We ran r²SCAN+rVV10 on B_1 on Zn(0001) (remark: the adatom is metastable, as it's lower once it enters or rearranges the surface; the adatom is partly embedded, or the surface buckles under it) and found that its distance to the nearest Zn atom (at its lowest site) is 1.94 Å, its height above the clean surface's outermost atom (at its lowest site) is 1.00 Å, its Bader charge (at its lowest site) is -0.72 e and its magnitude of its Hirshfeld spin moment (at its lowest site) is 0.00 μB.

When β-Ga2O3 (C2/m) with Ti on 1.67% of the Ga sites (6.3×10²⁰ cm⁻³) (periodic array of neutral dopants, site beside 6 O, at the undoped r2SCAN lattice, no spin-orbit coupling) is calculated with r²SCAN (remark: not checked against measurements; dopant states pin the Fermi level, so the carrier count is an estimate), the Fermi level above the conduction band edge (undoped host with as many electrons in rigid bands) is 0.317 eV and the density of states at the Fermi level (undoped host with as many electrons in rigid bands) is 6.2e+20 per eV per cm³.

When the etch step (*O)3Si(OH) + HCl(g) + H2O(g) → (*O)3SiCl + H2O(g) + H2O(g) (HCl replacing OH, with H2O as the proton's relay) on amorphous SiO2 with 4.1 OH per nm² (at a site where one Si atom starts bonded to O at 1.59, O at 1.61, O at 1.64, O at 1.65 Å, 1.45 nm² cell) is calculated with rev-vdW-DF2//r²SCAN+rVV10 (remark: not checked against measurements; a proton is already shared or passed in the adsorbed state; one patch of a glass that a learned potential made; one site of one small amorphous model; the surface is metastable, as it has a lower form), the co-adsorption energy of both molecules before reaction (negative if bound) is -1.13 eV.

When an O atom (in OH; bonded to H, and to 2 Pt of the surface) of the adsorbed product of the step H2O → OH* + H* (H2O dissociates at a bond to H) on bare Pt(111) (coverage 0.94 per nm²) is calculated with r²SCAN ΔSCF on r²SCAN+rVV10 geometries (remark: the program warned about the relaxation's electronic state; the product may have lower forms), the core-level O 1s binding energy (from the Fermi level, calibrated to one measured line) is 530.37 eV.

We ran rev-vdW-DF2 on the transition state for diffusion of P into the stepped Rh(211) surface (1.4 P atoms/nm², between its most stable site on the surface and that 2.15 to 4.3 Å deep) and found that its vibrational frequency of P in the fixed host (lower of two modes across the path) is 438 cm⁻¹ and its vibrational frequency of P in the fixed host (higher of two modes across the path) is 451 cm⁻¹.

When the elementary step CH₃CH₂OH* ⟶ CH₃CHOH* + H* on a Ru(0001) surface precovered with 2,4-dimethylpentadienyl (C7H11) at 1.3 nm⁻² (1.59 nm² cell, dmpd: 2,4-dimethylpentadienyl) is calculated with harmonic transition-state theory on RPBE//rev-vdW-DF2 (remark: the reactant is unbound in this method, so this means little), the log10 of the forward rate constant in s⁻¹ (200 °C) is 4.6, the log10 of the forward rate constant in s⁻¹ (300 °C) is 6.0 and the log10 of the forward rate constant in s⁻¹ (400 °C) is 6.9.

We ran PBEsol on r²SCAN geometries on an extra Pd atom in amorphous Ta2N (relaxed from the largest voids, mean over sites) (remark: not checked against measurements; a learned potential made the glass; the glass settled further at some sites) and found that its solution energy (against bulk Pd) is -0.54 eV.

When a nitrogen–tin defect pair (N_O–Sn_Zn) in wurtzite ZnO (ground-state configuration in each charge state) is calculated with DD-r²SCAN (remark: not checked against measurements), the lowest principal value of the elastic dipole (positive if it expands the crystal) (charge +1, Fermi level at the valence band top) is 7.9 eV, the middle principal value of the elastic dipole (positive if it expands the crystal) (charge +1, Fermi level at the valence band top) is 9.5 eV and the highest principal value of the elastic dipole (positive if it expands the crystal) (charge +1, Fermi level at the valence band top) is 9.8 eV.

When chromium diffusion via vacancies in W₂C in P3̄1m (substitutional on the W site, paired with V_W) is calculated with r²SCAN (remark: not checked against measurements), the solute-vacancy binding energy (positive if they attract) is 0.08 eV.

We ran HSE06-D3(BJ)//r²SCAN+rVV10 on the reaction O-H* + Si2Cl6 → O-Si(SiCl3)Cl2* + HCl (first ligand exchange; SiCl3 = trichlorosilyl) on hydroxylated monoclinic HfO2(-111), with 2.3 terminal OH, 2.3 bridging OH and 2.3 H2O per nm² (1.31 nm² cell) (remark: other bonds change too) and found that its theoretical gap of the thin slab with its surface states (after the step, with any gaseous product gone) is 5.85 eV, its highest occupied level of the slab (after the step, with any gaseous product gone, relative to vacuum) is -7.50 eV and its lowest unoccupied level of the slab (after the step, with any gaseous product gone, relative to vacuum) is -1.65 eV.

When a near-interface V_Si decorated with H at the HfO₂–Si(001) interface (depth 3.1 Å in the Si, upper (001) face against HfO₂, interface 1) is calculated with HSE (remark: one site in one model; a metastable level; this method missed its lab check), the transition level above valence band of Si (0/-1) is 0.74 eV.

When the reaction [Hf(OH)₆]²⁻ + C₆H₆O ⇌ [Hf(C₆H₅O)(OH)₅]²⁻ + H₂O in aqueous solution (ligand, in any protonation state: phenolate) is calculated with ωB97M-V/SMD//B3LYP-D4 with 12 explicit outer waters plus a DLPNO-CCSD(T) correction found without them (remark: not checked against measurements, and ωB97M-V/SMD's mean absolute error on binding constants is 2.5 log units; a structure keeps a stray imaginary mode), the log10 of the equilibrium constant at 25 °C is 5.6.